formula	case	functional	remark	pre-reaction adsorption energy, negative when bound [eV]
α-cristobalite SiO₂(101) surface with a single-silanol density of 4.9 nm⁻²	reaction O-AlEt2* + O3 → O-AlEt(CH2CH2-OOOH)* (oxidant's insertion; following O-H* + AlEt3 → O-AlEt2* + C2H6; the grafted Al is bonded to one O and one OH of the surface), surface supercell of 1.63 nm²	rev-vdW-DF2//r2SCAN+rVV10	not checked against measurements; a structure isn't fully relaxed; an electron probably moves on adsorption; its electronic state is in doubt; the surface has already gained unpaired spins	-1.26